Formula  Space group  System  Theory  Remark  Result
Pt  Fm-3m  Nb on Pt's site at the coherent twin boundary on (111)  r2SCAN  not checked against measurements; the reference site may not be converged  segregation energy at the site closest to the fault plane (negative = bound) -0.049 eV
Ti  #194  Mn_Ti at the unstable stacking fault along the 1/3[1̄21̄0] slip path on (101̄0)  PBEsol on r2SCAN geometries  not checked against measurements; this method finds another magnetic state  segregation energy at the site closest to the fault plane (negative = bound) 0.083 eV; segregation energy at the lowest-energy site near the fault (negative = bound) -0.116 eV
Ag  #225  Hf_Ag at the (111) CTB  PBEsol on rescaled r2SCAN geometries (VASP)  not checked against measurements  segregation energy at the site closest to the fault plane (negative = bound) 0.031 eV; segregation energy at the lowest-energy site near the fault (negative = bound) -0.003 eV
Zr_Ir in IrSi(011) (Si-terminated, site depth 0.8 Å)  -  unit cell with b < a < c  rev-vdW-DF2  this method missed its lab check on pure metals; reference state: a whole plane shifted sideways, so it may depend on the slab's size  E_seg (vs. equivalent site 3.5 Å deep, negative when this site is preferred) -0.06 eV
ZnS (zinc sulfide)  #216  He interstitial at the (111) ISF, q = 0  r2SCAN  not checked against measurements  segregation energy at the lowest-energy site in the fault (negative = bound) -0.172 eV
Hf  P63/mmc  Mn on Hf's site at the I2 stacking fault on (0001)  r2SCAN  not checked against measurements  segregation energy at the site closest to the fault plane (negative = bound) -0.103 eV; segregation energy at the lowest-energy site near the fault (negative = bound) -0.133 eV
AlN (aluminum nitride)  #216  Sn_Al at the ISF on the (111) plane, q = +1  r2SCAN (VASP)  not checked against measurements; uncertain by about 0.02 eV from the potential step across the fault  dopant segregation energy at the site closest to the fault plane, taken from the side of the polar fault with the lower dopant energy, negative values meaning segregation is favored 0.377 eV; dopant segregation energy at the most favorable site near the fault, taken from the side of the polar fault with the lower dopant energy, negative values meaning segregation is favored 0.120 eV
Zr at one N site 0.8 Å deep in the N-terminated ε-TaN(101̄1) slab  -  Zr does not stay on-site when relaxed  BEEF-vdW on rescaled rev-vdW-DF2 geometries  the same calculation in rev-vdW-DF2 missed its lab check on pure metals; reference state: metastable, as a structure with a displaced host atom lies over 1 eV lower  E_seg (vs. equivalent site 4.8 Å deep, negative when this site is preferred) -8.62 eV
Sn_Si in ScSi(010) (Sc-terminated, site depth 2.1 Å)  -  lattice parameters c < a < b  r2SCAN+rVV10 on rescaled rev-vdW-DF2 geometries  the same calculation in rev-vdW-DF2 missed its lab check on pure metals; reference state: run without spin, though it may be magnetic  E_seg (vs. equivalent site 5.4 Å deep, negative when this site is preferred) -0.08 eV
BP  #216  Sc_B at the (111) CTB, rotation twin, q = 0  HSE06 on r2SCAN geometries (VASP)  not checked against measurements; a lower structure may be missing  segregation energy at the site closest to the fault plane (negative = bound) 0.074 eV; segregation energy at the lowest-energy site near the fault (negative = bound) -0.167 eV
Ni in place of one Al atom in the top plane of the Al-terminated NiAl(100) surface  -  -  rev-vdW-DF2  this method missed its lab check on pure metals  E_seg (vs. equivalent site 5.7 Å deep, negative when this site is preferred) -0.85 eV
BAs  #216  helium interstitial at a coherent twin boundary (CTB) lying on (111), rotation twin, q = 0  r2SCAN (VASP)  not checked against measurements  segregation energy at the lowest-energy site in the fault (negative = bound) -0.426 eV
Au  #225  Y_Au at the (111) CTB  r2SCAN (VASP)  not checked against measurements  segregation energy at the site closest to the fault plane (negative = bound) -0.011 eV; segregation energy at the lowest-energy site near the fault (negative = bound) -0.026 eV
InP (indium phosphide)  #216  hydrogen interstitial at a coherent twin boundary (CTB) lying on (111), rotation twin, q = +1  HSE06 on r2SCAN geometries (VASP)  not checked against measurements; a relaxation didn't converge; uncertain by about 0.005 eV from the potential step across the fault  minimum segregation energy over sites in the planar fault, for the side of the polar fault on which the defect has the lower energy, negative if bound to the fault -0.008 eV; dopant segregation energy at the most favorable site near the fault, taken from the side of the polar fault with the lower dopant energy, negative values meaning segregation is favored -0.039 eV
SiC  #186  interstitial He atom at the (4,4) 4SSF on (0001), polytype 4H, Zhdanov numbers along the outward normal of the Si face, net charge 0  PBEsol on rescaled r2SCAN geometries (VASP)  not checked against measurements  E_seg to the most favorable site near the fault center (negative = binding) -0.004 eV
Os  #194  substitutional Mn solute on the Os site at the (0001) deformation fault (I2)  r2SCAN  not checked against measurements  segregation energy at the site closest to the fault plane (negative = bound) -0.300 eV